Simulation summary

Task: estimate the r²SCAN+rVV10 result for mullite-type Bi2Al4O9 (001) covered by cubic ZnS (110).
Answer: separation work 0.269 J m⁻², minimum distance across the interface d_min 2.00 Å and dipole-induced potential shift at the interface 1.82 eV

Task: estimate the DFT (r2SCAN) result for the (103) surface of Hf2Ta4N3 in P42/mnm.
Answer: surface energy 2.42 J m⁻²

Task: estimate the r²SCAN+rVV10 result for cubic CdTe (110) covered by monoclinic Sc2Si2O7 (010).
Answer: separation work 0.561 J m⁻², minimum distance across the interface d_min 2.32 Å and dipole-induced potential shift at the interface -1.58 eV

Task: estimate the r²SCAN+rVV10 with HSE06 band edges result for tetragonal LaOBr (001) on a cuprite Cu2O (110) substrate.
Answer: barrier height for holes going from LaOBr to Cu2O -3.65 eV and barrier height for electrons going from Cu2O to LaOBr -0.582 eV

Q: What does DFT (r2SCAN) give for the yttrium scandium boride YSc2B6 in P6/mmm?
A: The first-step mass gain due to Mg uptake is 4.5 %.

Q: What does DFT (r2SCAN) give for HfRu2RhIn2 in P4/mmm?
A: The E_form is -0.52 eV atom⁻¹.

Task: estimate the r²SCAN+rVV10 result for P6/mmm LaZn5(11-21) on F-43m BAs(110) (remark: this method failed a lab check: work of separation).
Answer: separation work 1.69 J m⁻²

Q: What does DFT (r2SCAN) give for intermetallic ZrTa3Re4 in Im-3m?
A: The bulk modulus K is 272 GPa.

Task: estimate the r²SCAN+rVV10 result for monoclinic Cu2SiSe3 (010) covered by monoclinic Ni3Sn4 (100).
Answer: minimum distance across the interface d_min 2.30 Å and dipole-induced potential shift at the interface -0.463 eV

Task: estimate the HSE06 with r²SCAN's spin-orbit shift result for WSSe on MoTeS.
Answer: theoretical energy gap of MoTeS 1.49 eV and theoretical energy gap of WSSe 1.90 eV

Q: What does r²SCAN+rVV10 give for rhombohedral GeTe (11-20) covered by face-centered cubic Pb (110) (remark: this method failed a lab check: work of separation)?
A: The separation work is 0.622 J m⁻².

Task: estimate the r²SCAN+rVV10 result for cubic SiGe (110) covered by cubic GaN (110).
Answer: separation work 2.36 J m⁻², minimum distance across the interface d_min 1.78 Å and dipole-induced potential shift at the interface -0.713 eV